1. PbCoIrO₆ in P3̄1m: DFT (PBEsol) magnetic moment per atom 0.09 Bohr magnetons per atom
2. Fe6Co5Ni, (10-10) film, about 10 Å thick ({211} on the underlying cubic axes), with Ru for the outermost Fe: hybrid DFT (HSE06) (remark: doubtful: the cells may differ in a second way, such as a distortion that only some of them made, so their differences needn't come from the stated change) magnetic moment per atom 2.32 Bohr magnetons per atom
3. RhCo2Ni in P4mm, (110) surface, 3.6 Å film: DFT (r2SCAN) magnetic moment per atom 1.56 Bohr magnetons per atom
4. NiNbSi₂ in P4/nmm, (100) facet, 7.1-Å-thick slab: DFT (r2SCAN) magnetic moment per atom 0.03 Bohr magnetons per atom